{"compound": "NbNiSn", "space_group": "F-43m", "system": "(110) surface, 10.5 Å film", "method": "HSE06", "remark": "doubtful: it includes the strain energy of another functional's geometry", "surface energy per unit area [J m-2]": 1.53}
{"compound": "CeRu2P2", "space_group": "I4/mmm", "system": "(100) surface, 8.0 Å film", "method": "r2SCAN", "surface energy per unit area [J m-2]": 1.57}
{"compound": "HfIr2In", "space_group": "I4/mmm", "system": "(100) surface plane, film 8.6 angstroms in thickness", "method": "PET-MAD-S 1.6 (machine-learned potential)", "surface energy per unit area [J m-2]": 2.09}
{"compound": "Ca6S5", "space_group": "C2/m", "system": "(010) surface plane, film 11.9 angstroms in thickness", "method": "HSE06", "surface energy per unit area [J m-2]": 0.92}
{"compound": "Co3Ni", "space_group": "Pmmn", "system": "(100) surface, 7.9 Å film", "method": "MEAM (force field)", "surface energy per unit area [J m-2]": 1.77}
{"compound": "VCu2", "space_group": "I4/mmm", "system": "(110) surface, 8.8 Å film", "method": "r2SCAN", "surface energy per unit area [J m-2]": 2.15}
{"compound": "ScAg8", "space_group": "I4/mmm", "system": "(110) surface plane, film 12.2 angstroms in thickness", "method": "PBEsol", "surface energy per unit area [J m-2]": 1.04}
{"compound": "Hf3CoGe2", "space_group": "Pnma", "system": "(100) surface plane, film 10.5 angstroms in thickness", "method": "r2SCAN", "surface energy per unit area [J m-2]": 1.82}
{"compound": "CaHOF", "space_group": "Pmn2_1", "system": "(010) surface plane, film 11.1 angstroms in thickness", "method": "PBEsol", "surface energy per unit area [J m-2]": 0.45}
{"compound": "Hf2PbC", "space_group": "P63/mmc", "system": "(11-20) surface, 8.3 Å film", "method": "PBEsol", "surface energy per unit area [J m-2]": 2.09}
{"compound": "Sr4Cu2Al3", "space_group": "C2/m", "system": "(010) surface plane, film 4.0 angstroms in thickness", "method": "PET-OMat-S (machine-learned potential)", "surface energy per unit area [J m-2]": 0.60}
{"compound": "Co4PdNi", "space_group": "P-6m2", "system": "(11-20) surface, 6.3 Å film", "method": "PET-OMat-S (machine-learned potential)", "surface energy per unit area [J m-2]": 2.15}
{"compound": "Ta2Si", "space_group": "I4/mcm", "system": "(100) surface plane, film 9.2 angstroms in thickness", "method": "HSE06", "remark": "doubtful: it includes the strain energy of another functional's geometry", "surface energy per unit area [J m-2]": 3.50}
{"compound": "V4W3Mn", "space_group": "P4/mmm", "system": "(110) surface plane, film 4.2 angstroms in thickness", "method": "PET-OMat-S (machine-learned potential)", "surface energy per unit area [J m-2]": 2.77}
{"compound": "Rh2O3(II)-type Fe2O3", "space_group": "Pbcn", "system": "(100) surface, 3.4 Å film", "method": "r2SCAN", "surface energy per unit area [J m-2]": 1.03, "experiment": "Fe2O3 (haematite, R-3c): mean surface energy = 1.357 J/m² (surface free energy in vacuo)"}
{"compound": "Mg4SnSb", "space_group": "P4/mmm", "system": "(101) surface plane, film 15.7 angstroms in thickness", "method": "BEEF-vdW", "remark": "doubtful: it includes the strain energy of another functional's geometry", "surface energy per unit area [J m-2]": 0.48}
{"compound": "Mg4Ag5Zn", "space_group": "P4/mmm", "system": "(110) surface, 9.2 Å film", "method": "r2SCAN+SOC", "remark": "doubtful: it includes the strain energy of another functional's geometry", "surface energy per unit area [J m-2]": 0.94}
{"compound": "MgAgCl3", "space_group": "P-31m", "system": "(10-10) surface, 11.4 Å film", "method": "PET-OMat-S (machine-learned potential)", "surface energy per unit area [J m-2]": 0.16}
{"compound": "CoPdNi2", "space_group": "R3m", "system": "(11-20) surface plane, film 7.7 angstroms in thickness", "method": "HSE06", "remark": "doubtful: it includes the strain energy of another functional's geometry", "surface energy per unit area [J m-2]": 1.17}
{"compound": "Ta2Ni3", "space_group": "P4/nmm", "system": "(110) surface plane, film 6.6 angstroms in thickness", "method": "EAM (force field)", "surface energy per unit area [J m-2]": 1.94}
{"compound": "Be4CdTe5", "space_group": "I-4m2", "system": "(100) surface plane, film 4.1 angstroms in thickness", "method": "r2SCAN", "surface energy per unit area [J m-2]": 0.29}
{"compound": "W4Rh5Zn", "space_group": "P4/mmm", "system": "(110) surface plane, film 5.8 angstroms in thickness", "method": "PBEsol", "surface energy per unit area [J m-2]": 3.23}
{"compound": "Zr4RuRh", "space_group": "P4/mmm", "system": "(101) surface, 9.4 Å film", "method": "r2SCAN", "surface energy per unit area [J m-2]": 2.04}
{"compound": "HfCoSi", "space_group": "Pnma", "system": "(001) surface plane, film 14.0 angstroms in thickness", "method": "r2SCAN+rVV10+SOC", "remark": "doubtful: it includes the strain energy of another functional's geometry", "surface energy per unit area [J m-2]": 3.15}
{"compound": "YMoO3", "space_group": "Pnma", "system": "(100) surface plane, film 11.8 angstroms in thickness", "method": "r2SCAN", "remark": "not the ground state", "surface energy per unit area [J m-2]": 1.48}
{"compound": "Sc5Bi4Se", "space_group": "I4/mmm", "system": "(001) surface plane, film 14.6 angstroms in thickness", "method": "r2SCAN", "surface energy per unit area [J m-2]": 0.53}
{"compound": "Mg4CuZn", "space_group": "I422", "system": "(100) surface plane, film 9.8 angstroms in thickness", "method": "r2SCAN+D3(BJ)", "surface energy per unit area [J m-2]": 1.27}
{"compound": "CaAlSi", "space_group": "I4_1md", "system": "(100) surface plane, film 8.4 angstroms in thickness", "method": "SevenNet-0 (machine-learned potential)", "surface energy per unit area [J m-2]": 0.77}
{"compound": "NiCuAl2", "space_group": "Fm-3m", "system": "(110) surface plane, film 10.3 angstroms in thickness", "method": "r2SCAN", "surface energy per unit area [J m-2]": 1.46}
{"compound": "Mg5In6Al", "space_group": "Immm", "system": "(001) surface plane, film 6.8 angstroms in thickness", "method": "r2SCAN", "surface energy per unit area [J m-2]": 0.65}
{"compound": "Ca2YGa6", "space_group": "P6/mmm", "system": "(10-10) surface plane, film 6.3 angstroms in thickness", "method": "PBEsol", "surface energy per unit area [J m-2]": 1.04}
{"compound": "Hg3Se2Te", "space_group": "Cc", "system": "(010) surface plane, film 20.0 angstroms in thickness", "method": "mBEEF", "remark": "doubtful: it includes the strain energy of another functional's geometry", "surface energy per unit area [J m-2]": 0.12}